DFT results

1. orthorhombic Ni₄Sc₃Ge₂Si₂ in #71: LDA (remark: doubtful: it includes the strain energy of another functional's geometry) formation energy per atom -0.87 eV per atom